Simulation summary

formula & system & functional & remark & result \\
\hline
H-terminated GaN(0001) & reaction SiH2(g) + H* → SiH3* (insertion in a surface bond) at a surface Ga atom, three out of four top-layer atoms carry H, 1.05 nm² simulation cell & transition-state theory on HSE06-D3(BJ)//r²SCAN+rVV10 & not checked against measurements & log10 of the rate coefficient in s⁻¹ for crossing the barrier out of the adsorbed state at 700 °C 10.4; log10 of the rate coefficient in s⁻¹ for crossing the barrier out of the adsorbed state at 900 °C 10.9; log10 of the rate coefficient in s⁻¹ for crossing the barrier out of the adsorbed state at 1100 °C 11.2 \\
zircon-type ZrSiO$_4$ & $\mathrm{Au_{Si}}$ center & r²SCAN with HSE06 band edges & spin-orbit coupling matters here, and is left out; less sure for a partly filled d or f shell; the host's gap may be too narrow & (+/0) level relative to the valence band maximum 1.36 eV; (+/0) level's depth below the conduction band minimum 5.09 eV; (0/-) level relative to the valence band maximum 2.17 eV; (0/-) level's depth below the conduction band minimum 4.27 eV; (-/2-) level relative to the valence band maximum 3.50 eV; (-/2-) level's depth below the conduction band minimum 2.95 eV \\